Computed values

Within HSE06, Cl on O's site next to Ga on Al's site in α-Al2O3 [R-3c] (in its lowest form at each charge) (remark: not checked against measurements) is found to have a lowest principal value of the elastic dipole (positive if it expands the crystal) (charge +1, Fermi level at the valence band top) of 15.1 eV, a middle principal value of the elastic dipole (positive if it expands the crystal) (charge +1, Fermi level at the valence band top) of 20.7 eV and a highest principal value of the elastic dipole (positive if it expands the crystal) (charge +1, Fermi level at the valence band top) of 32.4 eV.
Within r2SCAN+rVV10, the band of the O-H stretch of weakly hydrogen-bonded OH bonded to Si (the higher in wavenumber of 2 such; 2 modes per cell) at the reacting site before the step O-H* + SiMe3(NEt2) → O-SiMe2(NEt2)* + CH4 on hydroxylated α-cristobalite SiO2(101) (single silanols, 4.9 OH/nm²) (supercell cross-section 1.6 nm²) (remark: such values missed their lab check in r2SCAN+rVV10) is found to have a harmonic wavenumber (intensity-weighted mean) of 3773 cm-1 and a harmonic wavenumber with D in place of H of 2748 cm-1.
The reaction TiCl3* → TiCl2* + Cl* (further dissociation; following TiCl4 → TiCl3* + Cl*; the grafted Ti is bonded to three Al of the surface) on uncovered Al(111) surface (periodic surface cell, 1.10 nm²) was studied in RPBE//r2SCAN+rVV10 (remark: not checked against measurements), where its reaction energy equals 0.40 eV.
a single oxygen vacancy flanked by 2 N that substitute for 2 O, near the interface of amorphous HfO2 on amorphous In2O3 (in the amorphous In2O3, 0.6 Å away from interface 1) was studied in TASK (remark: one site in one model; the glass itself may hold the carrier; the defect moves or rebonds away from this site; includes a wider rearrangement of the stack; an unsure charge correction; the same calculation in HSE06 missed its lab check), where its transition level above valence band of amorphous In2O3 (+6/+3) equals 0.89 eV.
Within LAK on r2SCAN geometries, bulk GaN (P63mc) in which antimony occupies 2.78% of the nitrogen positions (impurity density 1.2×10²¹ cm⁻³) (neutral dopants in a periodic supercell, undoped r2SCAN lattice parameters, without SOC) (remark: not checked against measurements) is found to have a number of free carriers per dopant in the host's bands of 0.00.
Within transition-state theory with Eckart tunneling on r2SCAN-D4//ωB97X-D3(BJ), the gas-phase abstraction reaction of PtCl2(CO)2 with GeH3 to give PtCl(CO)2 and GeH3Cl (remark: not checked against measurements; overstated, as the saddle lies below the reactants; strong spin-orbit coupling is left out) is found to have a log10 of the rate constant in cm³ molecule⁻¹ s⁻¹ (100 °C, high-pressure limit) of -9.9, a log10 of the rate constant in cm³ molecule⁻¹ s⁻¹ (200 °C, high-pressure limit) of -10.5, a log10 of the rate constant in cm³ molecule⁻¹ s⁻¹ (300 °C, high-pressure limit) of -11.0 and a log10 of the rate constant in cm³ molecule⁻¹ s⁻¹ (400 °C, high-pressure limit) of -11.3.
the gas-phase reaction Ru(acac)2(CO)2 + C6H5OH → Ru(OC6H5)(acac)(CO)2 + Hacac (second reactant: a molecular model of a phenolic hydroxyl; surface modeled: an oxidised carbon mask, or a resist; Hacac: acetylacetone (enol), acac: acetylacetonate) was studied in ωB97X-D3(BJ) (remark: the new group bends back onto the metal, which a surface may not allow), where its Ru-O distance (new bond in the first product) equals 2.07 Å, its Ru-O Mayer bond order (new bond in the first product) equals 0.61 and its Hirshfeld charge on the Ru in the first product equals 0.44 e.
Within r2SCAN on HSE06 geometries, B on Al's site next to Y on Al's site in wurtzite AlN [P63mc] (charge +1, spin 1/2, about Cs symmetry, nucleus: Al with 4 N at 1.87 to 1.89 Å, 4.61 Å from the atom with the most spin, mean of 2 alike) (remark: the isotropic part lacks core polarization) is found to have an isotropic ²⁷Al hyperfine coupling a of 4.06 MHz and an axial ²⁷Al hyperfine coupling b (A∥ = a + 2b) of 1.30 MHz.
Within r2SCAN, Be on Zr's site in monoclinic ZrO2 [P21/c] (net spin 0 μB at charge 0 and 1 μB at charge -1, in a metastable form at charge -1) (remark: it has rearranged away from the named sites; the same atoms are lower as another defect; one charge is never the lowest (negative U); one vibration describes it poorly; the host also self-traps holes; from an extrapolated curve; such barriers missed their lab check, and real ones can be far lower) is found to have a classical capture barrier from the configuration-coordinate curves (hole capture at charge -1) of 0.68 eV and a Marcus capture barrier (hole capture at charge -1) of 0.38 eV.
an α-In2Se3-structured Ga2O3 single layer (lowest-energy structure from a 3×1 supercell search, polar-phase lattice, space group P1) was studied in r2SCAN+rVV10 (remark: not checked against measurements; only roughly relaxed, and may have returned to the polar or another known form), where its energy relative to the polar form equals 1.00 meV per 5-atom cell, its magnitude of the electrostatic potential step across it equals 0.07 V and its thickness between its outer atomic planes equals 4.38 Å.
Within DD-RSH-CAM, Cu_In in InAl3P4 [P-43m, #215] (atomically ordered alloy) (remark: less sure for a partly filled d or f shell; this method missed its lab check) is found to have a transition level above valence band (0/-1) of 0.45 eV, a transition level below conduction band (0/-1) of 2.10 eV, a transition level above valence band (-1/-2) of 1.86 eV and a transition level below conduction band (-1/-2) of 0.69 eV.
A Zn atom (bonded to 3 O and 1 H; to 4 O without the defect; 1.93 Å from the defect) at an O vacancy holding one H (charge -1; as H on metal; the missing O was bonded to 1 Ga and 2 Zn; nearest metals Ga at 1.8 Å, Zn at 1.9 Å, Zn at 2.5 Å, Ga at 2.9 Å and Zn at 3.4 Å) in amorphous In-Ga-Zn oxide (In:Ga:Zn = 1:3:6) was studied in r2SCAN (remark: such values missed their lab check; a learned potential made the glass; it may ionize in a larger cell; metals trap two of the electrons, and in HSE06 such forms are almost never as stable as charge +1), where its quadrupole coupling C_Q of ⁶⁷Zn equals 30.6 MHz and its field-gradient asymmetry η equals 0.84.
a shorted metal-ferroelectric-metal structure of Pca2_1 Hf0.5Zr0.5O2(111) with Ru(0001) as top and bottom electrodes (6 cation planes thick, ordered alloy, hcp Ru strained to fit the film, abrupt single-domain model, polarization counted from cubic fluorite, with Sn in place of all the outermost cations at its top interface, at the bottom electrode) was studied in LDA on r2SCAN+rVV10 geometries (remark: the same calculation in r2SCAN+rVV10 missed its lab check; includes any change in the interface's bonding), where its change in the electron barrier on polarization switching (pointing away from the electrode minus toward it) equals -0.24 eV.
An H atom (neighbours Ga at 1.66 Å (which has 3 O), In at 1.95 Å (4 O); nearest O at 2.70 and 2.77 Å) at an O vacancy holding one H (charge +1; as H on metal; the missing O was bonded to 1 In and 2 Ga; nearest metals Ga at 1.7 Å, In at 2.2 Å, Ga at 2.4 Å, In at 3.2 Å and Ga at 3.6 Å) in amorphous InGaO_x (In/Ga = 1/2) was studied in LAK on r2SCAN geometries (remark: such values missed their lab check, which had only other elements; a learned potential made the glass), where its quadrupole coupling C_Q of ²H equals 0.072 MHz and its field-gradient asymmetry η equals 0.25.
SiH3CH3* → SiH2CH3* + H* on Si-terminated NbSi2(10-12) with 13.7 Si/nm² preadsorbed (cell cross-section 1.53 nm^2) was studied in RPBE//rev-vdW-DF2 (remark: the layer has a lower arrangement that the search missed; the reactant is unbound in this method, so this means little), where its activation barrier from the adsorbed reactant equals 0.85 eV.
Within harmonic transition-state theory on optB88-vdW//rev-vdW-DF2, the loss of one I atom from adsorbed CH3CH2I to the Ru(0001) surface, leaving C2H5* and I*, at a CO precoverage of 9.8 per nm² (cell cross-section 1.02 nm^2) (remark: the same calculation in rev-vdW-DF2 missed its lab check on clean surfaces' barriers; any barrier to entering the layer is left out) is found to have a log10 of the reaction probability per collision from the gas (300 °C, if the layer doesn't block it) of 0.0.